A (0001) film of MnIr2Al4 (about 13 Å thick (on the ordered crystal's own axes)) was studied in DFT-HSE06, where its work function equals 4.0 eV.